DFT results

| Compound | Case | Theory | Remark | Al 2p3/2 BE shift from the vapor-phase Me2AlCl value for Al with bonds to 2 C and Cl [eV] |
|---|---|---|---|---|
| bare non-crystalline Al2O3 | Al atom (in C2H6Al; bonded to 2 C, and to 2 O of the surface) of reacted AlMe2Cl (split into C2H6Al (on Al and O) and Cl (on Al)), θ = 0.90 nm⁻² | PBEsol ΔSCF on r2SCAN+rVV10 geometries | not checked against measurements; one small patch, and a learned potential made the glass; other products may be lower | -0.51 |